DFT results

Within DFT (r2SCAN), Au6 Hg2 Pt3 Zn1 in Cmm2 (+2% equibiaxial strain in (100)) is found to have a largest Hg–ligand distance in the first coordination shell of 3.097 Å and a lattice strain Δd/d0 of the (100) planes of -2.985 %.
Cd1 Hg1 S4 Zn2 in Cm (pressurized to 4 GPa) was studied in hybrid DFT (HSE06), where its largest Hg–ligand distance in the first coordination shell equals 2.508 Å and its (V − V0)/V0 equals -5.274 %.